Computed values

| compound | system | theory | remark | quadrupole coupling C_Q of ⁷¹Ga [MHz] |
|---|---|---|---|---|
| amorphous In-Ga-Zn oxide (In:Ga:Zn = 2:3:1) | Ga atom (bonded to 4 O; 2.95 Å from the defect) at an O vacancy (charge +2; the missing O was bonded to 1 In and 2 Ga; nearest metals In at 1.9 Å, Ga at 2.5 Å, Ga at 2.6 Å, Ga at 3.0 Å and Ga at 3.3 Å) | LAK on r2SCAN geometries | such values missed their lab check; a learned potential made the glass | 15.9 |
| amorphous gallium zinc oxide with an atomic Ga:Zn ratio of 1:1 | Ga atom (bonded to 4 O; 2.59 Å from the defect) at interstitial H (charge +1; as a hydroxyl; nearest metals Ga at 2.4 Å, Ga at 2.5 Å, Ga at 2.6 Å, Zn at 2.9 Å and Zn at 3.1 Å) | HSE06 on r2SCAN geometries | such values missed their lab check; a learned potential made the glass; includes a lasting rearrangement of the glass | -15.6 |